Simulation summary

Within rev-vdW-DF2, an isolated W atom adsorbed on 1L-WS2 at +1.5% biaxial strain (remark: the same calculation in r2SCAN+rVV10 missed its lab check on metal adatoms; a closer site of lower spin may have been missed; the adatom is metastable, as it's lower once it enters or rearranges the surface) is found to have an adsorption energy from the free atom (negative if bound) of -1.707 eV.

An O atom (bonded to H, and to 3 Co of the surface) of intact adsorbed OH on clean Co(0001) (surface coverage 1.19 nm⁻²) was studied in r²SCAN ΔSCF on r²SCAN+rVV10 geometries (remark: not checked against measurements), where its core-level O 1s binding-energy shift (relative to O bonded to 2 H in gaseous H2O, after adding the adsorbate-free surface's work function) equals -3.28 eV, its initial-state part of the O 1s shift (relative to O bonded to 2 H in gaseous H2O, after adding the adsorbate-free surface's work function) equals 1.67 eV and its final-state (screening) part of the O 1s shift (relative to O bonded to 2 H in gaseous H2O, after adding the adsorbate-free surface's work function) equals -4.95 eV.